Calculated properties

Hf3Mo2Pt [P-3m1] was studied in r2SCAN, where its reflectance (450 nm) equals 52 %, its reflectance (550 nm) equals 58 %, its reflectance (633 nm) equals 62 % and its reflectance (650 nm) equals 61 %.

PdGeBi [C2/m] was studied in r2SCAN, where its reflectance (450 nm) equals 61 %, its reflectance (550 nm) equals 65 %, its reflectance (633 nm) equals 64 % and its reflectance (650 nm) equals 63 %.

Within r2SCAN, WPd6Au [P4/mmm] is found to have a reflectance (450 nm) of 65 %, a reflectance (550 nm) of 66 %, a reflectance (633 nm) of 69 % and a reflectance (650 nm) of 69 %.

Within r2SCAN, CaPd3Si2 [P6/mmm] is found to have a reflectance (450 nm) of 44 %, a reflectance (550 nm) of 49 %, a reflectance (633 nm) of 55 % and a reflectance (650 nm) of 56 %.

AlIr$_2$Y$_2$ [C2/c] was studied in r2SCAN, where its reflectance (450 nm) equals 46 %, its reflectance (550 nm) equals 43 %, its reflectance (633 nm) equals 51 % and its reflectance (650 nm) equals 52 %.

Ca$_4$Ni$_3$C$_3$N$_2$ [C2/m] was studied in r2SCAN, where its reflectance (450 nm) equals 35 %, its reflectance (550 nm) equals 36 %, its reflectance (633 nm) equals 42 % and its reflectance (650 nm) equals 44 %.

Within r2SCAN, Ca3Ga2Sn4 [C2/m] is found to have a reflectance (450 nm) of 60 %, a reflectance (550 nm) of 54 %, a reflectance (633 nm) of 52 % and a reflectance (650 nm) of 52 %.

PtMg$_3$N [Pm-3m] was studied in r2SCAN, where its reflectance (450 nm) equals 58 %, its reflectance (550 nm) equals 53 %, its reflectance (633 nm) equals 35 % and its reflectance (650 nm) equals 30 %.

In$_3$NiCa$_3$Si$_2$ [P-62m] was studied in r2SCAN, where its reflectance (450 nm) equals 49 %, its reflectance (550 nm) equals 57 %, its reflectance (633 nm) equals 58 % and its reflectance (650 nm) equals 58 %.

PtNb$_6$Ta$_5$ [Immm] was studied in r2SCAN, where its reflectance (450 nm) equals 54 %, its reflectance (550 nm) equals 60 %, its reflectance (633 nm) equals 63 % and its reflectance (650 nm) equals 63 %.

In$_3$Te [R-3m] was studied in r2SCAN+rVV10, where its reflectance (450 nm) equals 69 %, its reflectance (550 nm) equals 70 %, its reflectance (633 nm) equals 70 % and its reflectance (650 nm) equals 70 %.

Zr$_3$C$_2$N [I4/mmm] was studied in r2SCAN, where its reflectance (450 nm) equals 35 %, its reflectance (550 nm) equals 31 %, its reflectance (633 nm) equals 30 % and its reflectance (650 nm) equals 30 %.

Al$_7$Ga$_{12}$Mg [R-3] was studied in r2SCAN, where its reflectance (450 nm) equals 88 %, its reflectance (550 nm) equals 88 %, its reflectance (633 nm) equals 88 % and its reflectance (650 nm) equals 88 %.

Within r2SCAN, Bi$_4$Pd$_8$Se [Pmm2] is found to have a reflectance (450 nm) of 55 %, a reflectance (550 nm) of 59 %, a reflectance (633 nm) of 62 % and a reflectance (650 nm) of 62 %.

Within r2SCAN, In$_4$Ni$_2$LaCa [Amm2] is found to have a reflectance (450 nm) of 52 %, a reflectance (550 nm) of 55 %, a reflectance (633 nm) of 52 % and a reflectance (650 nm) of 52 %.

Within r2SCAN, WNi9Ge2 [P4/mmm] is found to have a reflectance (450 nm) of 57 %, a reflectance (550 nm) of 59 %, a reflectance (633 nm) of 65 % and a reflectance (650 nm) of 66 %.